Calculated properties

We ran DFT (PBE) on B2 nickel monoaluminide (space group Pm-3m) and found that its electronic DOS in a window of about ±0.4 eV centered on the Fermi energy is 0.426 states/eV per atom.

When B2 cobalt monoaluminide (space group Pm-3m) is calculated with DFT-LDA (remark: doubtful), the electronic DOS in a window of about ±0.4 eV centered on the Fermi energy is 0.436 states/eV per atom.

When ScPbSe2 (space group P4/mmm) is calculated with revPBE, the electronic DOS in a window of about ±0.4 eV centered on the Fermi energy is 0.611 states/eV per atom.

We ran DFT (PBE) on hcp zinc metal (space group P6_3/mmc) and found that its electronic DOS in a window of about ±0.4 eV centered on the Fermi energy is 0.190 states/eV per atom.

When the lutetium titanium nitride LuTiN2 (space group P4/mmm) is calculated with PW91, the electronic DOS in a window of about ±0.4 eV centered on the Fermi energy is 0.306 states/eV per atom.

When gamma-titanium monoaluminide (1/1 SL) is calculated with AM05, the electronic DOS in a window of about ±0.4 eV centered on the Fermi energy is 0.878 states/eV per atom, the free-carrier plasma energy averaged over all directions is 4.942 eV, the unscreened plasma energy in the basal plane is 5.101 eV, the unscreened plasma frequency along c is 4.607 eV, the ρ × λ (directional average) is 8.602 10⁻¹⁶ Ω m² and the basal-plane ρλ is 8.043 10⁻¹⁶ Ω m².

We ran DFT (PBE) on AgPb (space group P4/mmm) and found that its electronic DOS in a window of about ±0.4 eV centered on the Fermi energy is 0.382 states/eV per atom.

When Y4P3S (space group Pm-3m) is calculated with DFT-LDA, the electronic DOS in a window of about ±0.4 eV centered on the Fermi energy is 0.200 states/eV per atom, the Hill-averaged shear modulus GH is 68.24 GPa, the Hill-averaged Young's modulus is 167.4 GPa, the maximum zone-centre vibrational frequency of the computational cell is 305.2 cm⁻¹, the mixing energy relative to YS and YP in the Fm-3m structure is -57.12 meV/atom and the Poisson's ratio (Voigt–Reuss–Hill average) is 0.226.

We ran DFT (PBEsol) on the Ba-Li compound BaLi3 (space group Fm-3m) and found that its electronic DOS in a window of about ±0.4 eV centered on the Fermi energy is 0.981 states/eV per atom and its maximum zone-centre vibrational frequency of the computational cell is 216.4 cm⁻¹.

We ran r2SCAN meta-GGA on rock-salt ZrC (space group Fm-3m) and found that its electronic DOS in a window of about ±0.4 eV centered on the Fermi energy is 0.143 states/eV per atom, its free-carrier plasma energy averaged over all directions is 3.220 eV and its ρ × λ (directional average) is 32.36 10⁻¹⁶ Ω m².

When the zirconium indium nitride ZrInN2 (space group P4/mmm) (1/1 SL) is calculated with r2SCAN meta-GGA, the electronic DOS in a window of about ±0.4 eV centered on the Fermi energy is 0.282 states/eV per atom.

When CsCl-type ruthenium monoaluminide is calculated with DFT (PBEsol), the electronic DOS in a window of about ±0.4 eV centered on the Fermi energy is 0.729 states/eV per atom, the free-carrier plasma energy averaged over all directions is 7.858 eV and the ρ × λ (directional average) is 5.536 10⁻¹⁶ Ω m².

We ran r2SCAN meta-GGA on the V-W compound VW (space group Pm-3m) and found that its electronic DOS in a window of about ±0.4 eV centered on the Fermi energy is 0.852 states/eV per atom.

When B2 RhAl (space group Pm-3m) is calculated with DFT (PBE), the electronic DOS in a window of about ±0.4 eV centered on the Fermi energy is 0.300 states/eV per atom.

When YTi3N4 (space group Pm-3m) is calculated with SCAN, the electronic DOS in a window of about ±0.4 eV centered on the Fermi energy is 0.397 states/eV per atom.

When the Li-Al-Zn compound Li2AlZn (space group F-43m) (1/1 SL) is calculated with PBE+D4, the electronic DOS in a window of about ±0.4 eV centered on the Fermi energy is 0.234 states/eV per atom.